| Compound | Symmetry | Case | Functional | Calculated lowest direct bandgap [eV] |
|---|---|---|---|---|
| K5AgSe3 | P-62m | +1.5% biaxial strain in the (0001) plane | HSE06@PBE | 1.928 |
| GeSi2N4 | Pm, no. 6 | - | HSE06@PBE | 5.062 |
| Al3B3N5P | P3m1 | - | HSE06 | 1.948 |
| ordered Sn0.5Si0.5C | P-4m2, no. 115 | -0.5% biaxial strain in the (100) plane | LDA | 2.066 |
| CdZnF4 | Cmmm | -3% uniaxial strain along [100] | HSE06@PBE | 5.350 |
| Zn6S2Se3Te | P3m1, no. 156 | +4.5% shear strain between [0001] and [1-100] | PBE+D3(BJ)+U | 0.531 |
| AlGa2P3 | Cc, no. 9 | +0.75% uniaxial strain along [001] | PBE | 2.013 |
| NbTaLi2O6 | Fm-3m, no. 225 | - | LDA | 1.921 |
| ZrTi3O8 | P2 | +1.6% uniaxial strain along [001] | HSE03 | 4.023 |
| 3R-moly disulfide | R3m, no. 160 | at 6 GPa | HSE06@PBE | 2.342 |
| Y2Sc2InN5 | I4/mmm | - | mBJ | 1.306 |
| PbTiO3 | Amm2 | on the lattice of BaTiO3 | GW (G0W0@PBE) | 4.088 |
| MgPbS2 | I4/mcm, no. 140 | - | r2SCAN | 0.341 |
| KLiTe | P4/nmm | -2% biaxial strain in the (001) plane | HSE03 | 3.014 |
| anhydrous calcium sulfate (CaSO4) | F-43m, no. 216 | +1% uniaxial strain along [111] | PBE | 4.949 |
| antifluorite dirubidium telluride | Fm-3m, no. 225 | - | HSE03 | 2.784 |